Simulation summary

crystal, space group, theory, minimum C–N interatomic distance [angstrom], minimum C–S interatomic distance [angstrom], minimum Cd–N interatomic distance [angstrom], minimum Rb–N interatomic distance [angstrom]
RbCd(SCN)₃, "P2₁/c, no. 14", DFT-r2SCAN, 1.17, 1.63, 2.29, 2.98